At the DFT (PBEsol) level, MgN6 in Fddd (remark: doubtful: two programs disagree under PBEsol) shows a conduction-band effective mass of 3.21 m₀.

According to r2SCAN meta-GGA, Si7C in P-4m2 (-0.8% biaxial strain in the (110) plane) has a V/N of 17.2 Å³/atom.

According to HSE06 hybrid DFT, intermetallic V5Au in Cmmm has a calculated energy gap of 0.00 eV.

According to DFT (PBEsol), BaPtF6 (barium hexafluoroplatinate) in R-3m (remark: doubtful) has a hole effective mass (harmonic mean over directions) of 6.915 m₀.

At the r2SCAN meta-GGA level, the yttrium lanthanum aluminum oxide YLaAl2O6 in R-3 shows a formation energy per atom of -3.41 eV atom⁻¹.

At the r2SCAN meta-GGA level, GaAl2B2Sb5 in R3m (-1.5% uniaxial strain along [0001]) (remark: without LO-TO splitting) shows a highest-frequency Γ mode without LO–TO splitting of 584 cm-1.

According to r2SCAN meta-GGA, Ga4B3P7 in R3m (on the lattice of Ga4B3As7) has a calculated smallest valence-to-conduction band gap at the same k-point of 0.968 eV.

At the evGW0@PBEsol level, HgNa2SiS3Se in Cm shows a calculated smallest valence-to-conduction band gap at the same k-point of 2.960 eV.

At the OFR2 level, intermetallic Ti3Pd in Pm-3n (remark: doubtful: it includes the strain energy of another functional's geometry) shows a formation energy per atom of -0.34 eV atom⁻¹.

At the HSE06 hybrid DFT level, Zn3CdS3Te in P3m1 (+1.5% uniaxial strain along [1-100]) shows a calculated smallest valence-to-conduction band gap at the same k-point of 1.088 eV, a strain energy per atom of 1.149 meV atom⁻¹ and an axial stress under uniaxial loading (tensile positive) of 1.048 GPa.

According to DFT (PBEsol), the magnesium silver indium telluride MgAgInTe3 in Cm has a calculated smallest valence-to-conduction band gap at the same k-point of 0.379 eV.

At the r2SCAN+rVV10 level, Hf3S2SeTe3 in R3 (-3% biaxial strain in the (0001) plane, other dimensions held) shows a DOS near E_F (about ±0.2 eV) of 0.215 states/eV per atom.

At the r2SCAN+D4 level, Bi2AsSeS in C2/m (remark: doubtful: it includes the strain energy of another functional's geometry) shows a formation energy per atom of -0.30 eV atom⁻¹.

According to MACE-MPA-0 (machine-learned potential), the niobium platinum silicide NbPtSi in P4/nmm has a K_0 of 225 GPa.

According to SCAN+rVV10, Pt2GeSi in Fm-3m (on the lattice of Ru2GeSi) has a DOS near E_F (about ±0.2 eV) of 0.267 states/eV per atom and an average Fermi velocity of 11.06 10⁵ m/s.

At the optB86b-vdW level, intermetallic Sc2Mn2Ni3Rh in Fmmm shows a DOS near E_F (about ±0.4 eV) of 0.610 states/eV per atom, a spin polarisation near the Fermi level of -45.87 % and a maximum site-projected spin moment of 3.549 μB.